{"compound": "CaAg6", "space_group": "I4/mmm", "method": "phonons alone in PBEsol, at 300 K", "300 K mean free path of conduction electrons [nm]": 21.6}